We ran PBEsol on HSE06 geometries on N on O's site next to Si on Hf's site in HfSiO4 (I41/amd) (charge 0, spin 1/2, about Cs symmetry, nucleus: Hf with 7 O at 2.11 to 2.25 Å and 1 N at 2.41 Å, 2.41 Å from the atom with the most spin) (remark: the isotropic part lacks core polarization) and found that its ¹⁷⁷Hf isotropic hyperfine parameter a$_{iso}$ is -11.7 MHz and its ¹⁷⁷Hf dipolar HFC A$_{dip}$ (A∥ = A$_{iso}$ + 2A_dip) is -0.61 MHz.

We ran HSE06 hybrid DFT on the (Hf$_{\mathrm{Al}}$ + N$_{\mathrm{O}}$) complex in theta-Al$_2$O$_3$ (charge -1, spin 1/2, on the Al site with 6 O at a mean 1.93 Å and the O site with 4 Al at a mean 1.93 Å, about Cs symmetry, nucleus: Hf with 1 N at 2.02 Å and 5 O at 2.04 to 2.29 Å, part of the defect and with the most spin) (remark: hardly checked against measurements for such a metal; the orbital term is left out, and may be large; the isotropic part lacks core polarization) and found that its ¹⁷⁷Hf isotropic hyperfine parameter a$_{iso}$ is 204 MHz and its ¹⁷⁷Hf dipolar HFC A$_{dip}$ (A∥ = A$_{iso}$ + 2A_dip) is 9.67 MHz.